First-principles data

When Ga2B6N5P3 [P3m1, No. 156] is calculated with DFT-PBEsol, the heat of formation is -0.37 eV atom⁻¹.
When TiTaNiSi5 [P4/mmm, No. 123] is calculated with WC (remark: doubtful: it includes the strain energy of another functional's geometry), the heat of formation is -0.21 eV atom⁻¹.